DFT results

rhombohedral ordered Al₀.₅InGa₀.₅O₃ (R3, No. 146) by r2SCANh -> computed smallest direct gap 3.562 eV
Ag2BiSbS4 (C2/m) by PBEsol+D3 -> computed smallest direct gap 0.505 eV
SrScZnTaO6 (F-43m) by PBE -> computed smallest direct gap 0.872 eV
double perovskite MgPb₂TeO₆ (Fm-3m, No. 225), +1% biaxial strain in the (001) plane by HSE06@PBE -> computed smallest direct gap 3.844 eV